First-principles data

non-crystalline In–Ga–Zn oxide with [In]:[Ga]:[Zn] = 2:1:3, Zn atom (bonded to 4 O and 1 H; to 4 O without the defect; 1.97 Å from the defect) at an O vacancy with one H 2.2 Å away (charge -1; as H on metal; the missing O was bonded to 1 Ga and 2 Zn; the metals nearest to the vacant site are In at 1.6 Å, In at 1.8 Å, Ga at 2.5 Å, Zn at 2.6 Å and Zn at 3.2 Å)
functional: LAK on r²SCAN geometries
remark: such values missed their lab check; a learned potential made the glass; the structure isn't a minimum in HSE06; metals trap two of the electrons, and in HSE06 such forms are almost never as stable as charge +1; includes a lasting rearrangement of the glass
quadrupole coupling C_Q of ⁶⁷Zn: 14.4 MHz